[PBEsol+DMFT] CrPd2Au6(100) surface (space group C2/m), 11.5-Å-thick slab (remark: not the ground state): theoretical band gap E_g = 0.00 eV
[rVV10] Ge2SbS3 (space group P-1), neutral S vacancy (next to 1 Ge and 2 Sb), 36-atom cell, from the pure elements: E_f = 1.53 eV
[DFT (LDA)] Mn2B (space group I4/mcm): density of electronic states g(E) within roughly 0.2 eV on either side of the Fermi level = 0.821 states/eV per atom
[DFT-PBEsol] Cs2RhF4Cl2(100) surface (space group I4/mmm), 6.9-Å-thick slab: CBM depth below vacuum = 6.15 eV
[DFT-HSE06] CaNb2Ru3 (space group P4/mmm), iridium atom occupying a ruthenium lattice site (Ir_Ru) (14-fold site), 1 of 12 replaced: density of electronic states g(E) within roughly 0.4 eV on either side of the Fermi level = 0.512 states/eV per atom
[MS0] CsRbLiCdF6 (space group F-43m): ΔH_f = -2.35 eV per atom
[DFT-r2SCAN] GaAl4N2As3 (space group R3m), (11-20) surface, 3.7 Å film (remark: doubtful: the cells may differ in a second way, such as a distortion that only some of them made, so their differences needn't come from the stated change): CBM depth below vacuum = 3.49 eV
[r²SCAN+SOC] Nb6VPd(100) surface (space group I4/mmm), 4.6-Å-thick slab (remark: doubtful: it includes the strain energy of another functional's geometry): surface formation energy = 2.22 J/m^2